First-principles data

compound  space group  method  volume [Å^3/atom]
BaNb8O14  Pbam  DFT (r2SCAN)  12